## Si4CGe3 (P3m1, trigonal), (11-20)-oriented surface, d_slab = 3.7 Å
r2SCAN meta-GGA results
IP: 5.2 eV

## Ta2MoS5Se, neutral Ta vacancy in a sheet, 36-atom cell
HSE06 hybrid DFT results
remark: doubtful
IP: 6.2 eV

## LaSbP2 (Cm, monoclinic), (010)-oriented surface, d_slab = 11.9 Å
LAK results
IP: 4.5 eV

## Rb2AgNiF6 (Fm-3m), (110) surface, 5.9 Å film
GGA-PBEsol results
IP: 5.8 eV

## HgBr2 (P-3m1, trigonal), two-dimensional structure, 4-layer-thick film
r2SCAN+D3(BJ) results
IP: 7.2 eV

## BeZn2SSe2 (Imm2), (100) surface, 5.7 Å film
HLE17 results
IP: 7.2 eV

## ordered Cd0.5Zn0.5S (Pmc2_1, orthorhombic), (010)-oriented surface, d_slab = 6.9 Å
GGA-PBEsol results
IP: 5.9 eV

## ordered In0.6Ga0.4P (I-4m2, tetragonal), (100)-oriented surface, d_slab = 4.0 Å
sX-LDA results
IP: 5.7 eV

## NaAg2Cl3 (I4/mmm), (100) surface, 9.7 Å film
HSE06 hybrid DFT results
IP: 6.3 eV

## FrCuO (Cmcm, orthorhombic), (100)-oriented surface, d_slab = 12.2 Å
HSE06 hybrid DFT results
IP: 3.0 eV

## β-SrCN2 (R-3m, rhombohedral), (11-20)-oriented surface, d_slab = 7.9 Å
N12-SX results
IP: 4.7 eV

## CaTiF6, (001) surface slab, thickness ~8 Å, Br replacing the outermost F atoms
HSE06 hybrid DFT results
IP: 8.5 eV

## PdP2S6 (C2, monoclinic), two-dimensional structure, 3-layer-thick film
rVV10 results
IP: 6.3 eV

## Sr2Cu2ZnO2S2 (I4/mmm, tetragonal), (100)-oriented surface, d_slab = 4.0 Å
DFT-LDA results
IP: 2.5 eV

## Cs2CaF4 (I4/mmm), (001) surface, 14.7 Å film
r2SCAN meta-GGA results
IP: 6.3 eV

## MgHg4SeTe4 (Imm2, orthorhombic), (010)-oriented surface, d_slab = 6.8 Å
HSE06 hybrid DFT results
IP: 5.3 eV